| formula | system | functional | remark | lower bound on log10 of the ratio of the uptake rate on H-terminated Si to that on SiO2 at 150 °C | lower bound on log10 of the ratio of the uptake rate on H-terminated Si to that on SiO2 at 250 °C | lower bound on log10 of the ratio of the uptake rate on H-terminated Si to that on SiO2 at 350 °C | upper limit of the log10 uptake rate ratio, H-terminated Si vs. SiO2, at 150 °C | upper limit of the log10 uptake rate ratio, H-terminated Si vs. SiO2, at 250 °C | upper limit of the log10 uptake rate ratio, H-terminated Si vs. SiO2, at 350 °C |
|---|---|---|---|---|---|---|---|---|---|
| H-passivated Si(100)-2×1 surface (one H per dimer atom) relative to amorphous SiO2 with 4.1 OH groups per nm² | initial uptake of dichlorobis(cyclopentadienyl)hafnium with no inhibitor, precursor partial pressure 10 Pa | transition-state theory on r²SCAN+rVV10 (no better than guessing on published processes) | this method missed its lab check on sticking probabilities; first steps on ideal surfaces, not a film's selectivity; one patch of a glass that a learned potential made; the limits are for a further step that takes 1 s or no time; the reference surface relaxed to a lower form; the slab has a lower form; this approach missed its lab check on selectivity; uptake on SiO2 may be too low | -25.5 | -18.7 | -15.4 | -13.8 | -10.9 | -8.9 |